First-principles data

Q: What does optB88-vdW//rev-vdW-DF2 give for NH2 adsorbed on the Mo(110) surface precovered with 2.9 × 10^14 (CH3)3CN/cm² (1.75 nm² cell) (remark: the same calculation in rev-vdW-DF2 missed its lab check on clean surfaces)?
A: The E_f (vs. NH3(g), H2(g)) is -1.10 eV.

Task: estimate the DFT-HSE06 result for H_i in a-InGaZnO4 (quench rate 270 K/ps) (mean over 11 sites with 1 In + 1 Zn around the site, Fermi level at the conduction band minimum, against ½H2) (remark: a learned potential made the glass; not checked against measurements).
Answer: formation energy of the defect with charge -1 (non-hydride configurations excluded at charge -1) 0.71 eV